DFT results

trigonal Cd1 Hg2 Se1 Te2 [P3m1, no. 156] was studied in DFT (PBEsol), where its incompressibility equals 44 GPa. monoclinic Au1 Ni4 [C2/m, no. 12] was studied in EAM (force field), where its incompressibility equals 139 GPa. Within HSE06 hybrid DFT, tetragonal Pt3 Zr5 [P-4m2, no. 115] is found to have an incompressibility of 159 GPa. Within rVV10, monoclinic Pt1 S6 Sn2 [C2/m, no. 12] is found to have an incompressibility of 41 GPa.